DFT results

When interstitial H in Cu2CdSnSe2S2 [C2] is calculated with r²SCAN with HSE06 band edges, the transition level above valence band (+1/0) is 0.85 eV and the transition level below conduction band (+1/0) is 0.01 eV.
We ran r2SCAN on the (B_Si–C_Si) defect complex in α-quartz SiO₂ [No. 154] (remark: the host may rearrange around B_Si–C_Si(+1)) and found that its binding energy (positive if they attract) (B_Si(0) + C_Si(+1) → B_Si–C_Si(+1)) is 0.96 eV.
We ran r2SCAN on Al₂Pt₂Ca(1 0 1) surface [No. 139] (terminated by Al over Pt and, on the other side, terminated by Ca over Al) and found that its mean surface energy is 1.35 J/m² and its mean tensile surface stress averaged over directions is 0.8 N/m.
We ran HSE06 on the (Be_Si–P_Si) defect complex in 4H-SiC [No. 186] and found that its binding energy (positive if they attract) (Fermi level at the valence band's top) is 0.23 eV, its binding energy (positive if they attract) (Fermi level at mid-gap) is 1.00 eV, its binding energy (positive if they attract) (Fermi level at the conduction band's bottom) is 1.00 eV and its binding energy (positive if they attract) (between neutral defects) is 3.37 eV.
When interstitial H in Ag2SnSe2S [Cmc21] is calculated with HSE06, the transition level above valence band (+1/0) is 0.80 eV and the transition level below conduction band (+1/0) is 0.01 eV.
We ran r2SCAN on a self-localized hole in double perovskite PtZnLa₂O₆ and found that its trapping energy is 0.25 eV, its level above valence band is 0.82 eV and its distortion energy is 0.57 eV.
When CsB₉H₁₄(1 0 0) surface [No. 2] (terminated by H (out of CsH) over half a plane of H, half a plane of H, Cs (out of CsH) and B) is calculated with r2SCAN, the surface energy is 0.12 J/m2.
We ran r²SCAN with HSE06 band edges on the Hᵢ defect in ScY₂N₃ [No. 164] (growth conditions giving the lowest defect formation energy) and found that its formation energy with Fermi level at valence band top (charge +1) is -0.09 eV and its formation energy with Fermi level at valence band top (charge 0) is 0.90 eV.
When TaCrGaO₆(1 0 0) surface [No. 102] (terminated by 3 O over GaCrTa, from the bulk band edges) is calculated with HSE06, the ionization energy is 7.50 eV.
We ran r²SCAN with HSE06 band edges on the Eu_Ca defect in Ga₂Ca₃P₄ [No. 15] (Wyckoff 4e, x = 0, y = 0.1, z = 0.25) and found that its unpaired electrons (charge +1) is 6 and its unpaired electrons (charge 0) is 7.
When the Oᵢ defect in tetragonal NbDyO₄ (growth conditions giving the lowest defect formation energy) is calculated with r²SCAN with HSE06 band edges, the formation energy with Fermi level in mid gap is 2.25 eV.
When PbSe₂(1 0 1) surface [No. 140] (terminated by half a plane of Pb over Se) is calculated with r²SCAN+rVV10, the outer atoms move out from slab middle (Pb) is -0.34 Å.
When the Hᵢ defect in GeSb₂Te₄ [No. 160] (growth conditions giving the lowest defect formation energy) is calculated with r²SCAN+rVV10 with HSE06 band edges (remark: further charges may be stable), the formation energy with Fermi level at valence band top (charge +1) is 1.67 eV and the formation energy with Fermi level at valence band top (charge -1) is 1.77 eV.
When the (010) surface of Cu2CdGeSeS3 [Cm] (ending in CuS over CdGeSeS, from the bulk band edges) is calculated with HSE06, the electron affinity is 4.72 eV.
When RhZrSi(1 0 1) surface [No. 62] (terminated by ZrSi over Zr) is calculated with r2SCAN, the tensile surface stress averaged over directions is 1.2 N/m.
When TiY₄O₄Se₄(2 0 -1) surface [No. 12] (terminated by Se over Y) is calculated with r2SCAN, the surface energy is 0.49 J/m2.
We ran r²SCAN+rVV10 with HSE06 band edges on the Se_Si defect in Ba₂SiSe₄ [No. 11] (remark: further charges may be stable) and found that its emission width at 300 K (electron capture at charge -1) is 0.49 eV.
We ran r²SCAN+rVV10 with HSE06 band edges on V on Mg's site in Rb2Mg5As4 [Cmcm] (site 8f at 0 0.36 0.61, in the growth that favours it most) and found that its formation energy with Fermi level in mid gap is 1.17 eV.
When Zn₂Cd₂TeSe₃(3 0 -1) surface [No. 5] (terminated by Zn2Cd2TeSe3 over Zn2Cd2TeSe3, from the bulk band edges) is calculated with HSE06, the electron affinity is 4.27 eV.
When Ti₄ZrN(0 0 1) surface [No. 15] (terminated by Ti over Ti and N) is calculated with r2SCAN, the work function is 3.08 eV.
We ran r²SCAN+rVV10 on Ti₂Te₃ [No. 148] and found that its nearest neighbours (Ti–Te) is 2.77 Å.
When the Cl_O defect in SrBa₃O₄ [No. 65] (Wyckoff position 4h (0.26, 0, 0.5)) is calculated with HSE06 (remark: further charges may be stable), the transition level above valence band (+1/0) is 3.40 eV and the transition level below conduction band (+1/0) is 0.00 eV.
We ran r2SCAN on Ni₂Co₃Fe₂(0 0 1) surface [No. 12] (terminated by Co over Ni) and found that its outer atoms move out from slab middle (Co) is -0.15 Å.
We ran r²SCAN+rVV10 on Hg₃MgTe₄(1 0 0) surface [No. 31] (terminated by MgHgTe₂ over Hg₂Te₂, from the bulk band edges) and found that its electron affinity is 4.74 eV.